Computed values

crystal  space group  system  theory  remark  rms displacement u$_{rms}$ of atoms from their lattice sites [Å]  maximum principal strain of any cell against the equal-volume ideal crystal, uncertainty up to 2 percentage points [%]
SiTi  #62  randomly distributed Si vacancies, 12.0 per 100 lattice sites, i.e. 24% of the Si sublattice, ferromagnetic initialization  PBEsol  the lattice partly rebuilt itself on relaxing; a cell changed shape, which a film might not allow; not fully relaxed; relaxed without spin  0.25  5.7
Mo  #229  randomly distributed S_Mo substitutional defects, defect-to-lattice-site ratio 3.0:100  PBEsol  -  0.04  0.1
Si$_2$Ti  #70  randomly distributed Ta_Ti substitutional defects, 9% of Ti sites, equivalent to 2.9 per 100 total lattice sites  PBEsol  -  0.02  0.1
CoSi  P213  randomly placed B atoms on Si sites, 12.0 per 100 lattice sites, or 24% of the Si sites, begun with parallel moments  PBEsol  -  0.14  0.5
TiN  Fm-3m  randomly placed Ru atoms on Ti sites, 2.9 per 100 lattice sites, or 6% of the Ti sites  PBEsol  -  0.04  0.2
NZr  #225  randomly distributed Ti_Zr substitutional defects, 24% of Zr sites, equivalent to 12.0 per 100 total lattice sites  PBEsol  -  0.05  0.2
CoSi2  Fm-3m  randomly placed Sn atoms on Si sites, 5.8 per 100 lattice sites, or 9% of the Si sites  PBEsol  -  0.09  0.4
Hf$_2$Si  #140  randomly distributed Hf vacancies, 9% of Hf sites, equivalent to 6.2 per 100 total lattice sites  PBEsol  not fully relaxed  0.12  1.0
Ir  Fm-3m  randomly placed Pd atoms on Ir sites, 12.0 per 100 lattice sites  PBEsol  -  0.02  0.1
NiSi  #62  randomly distributed Sb_Si substitutional defects, 6% of Si sites, equivalent to 3.1 per 100 total lattice sites  PBEsol  -  0.08  1.5